Q: What does r²SCAN give for Gd3InSi in I4/mcm?
A: The largest atomic moment is 7.45 μB, the magnetisation is 0.00 T, the size of the spin polarisation at Fermi level is 0.00 % and the lead of parallel spins over the best other order is -22 meV per magnetic atom.

Task: estimate the r²SCAN+rVV10 result for CdMgTe₂ in R3m, #160.
Answer: formation energy -0.77 eV per atom

Task: estimate the HSEsol result for Ba₂S₃ in I4₁md, #109.
Answer: calculated band gap 2.53 eV

Task: estimate the r²SCAN result for BaH₆NaRh in F-43m, #216.
Answer: volume 13.1 Å³ per atom

Q: What does r²SCAN+rVV10 give for Bi₄S₅Se in C2/m, #12?
A: The formation energy is -0.35 eV per atom.

Task: estimate the a hydrogen-like model (on r²SCAN's band mass) result for tin replacing indium (Sn_In) in GaIn₃O₆ in R-3, #148 (remark: a hydrogen-like estimate).
Answer: defect's donor level by DD-RSH-CAM, below the conduction-band bottom 0.02 eV and defect's deepest level by DD-RSH-CAM, from the nearer band edge 0.02 eV

Task: estimate the RPBE result for CaGe₂O₇Zr in C2, #5 (compare: mixture).
Answer: volume in RPBE 14.23 Å³ per atom and formation energy in RPBE -2.294 eV per atom

Q: What does r²SCAN give for the (510) facet of Nb₂Ta₂Ti in C2/m, #12 (remark: on (510), next to Nb and Ti)?
A: The energy of NH3's fragments side by side in r2SCAN is -2.78 eV.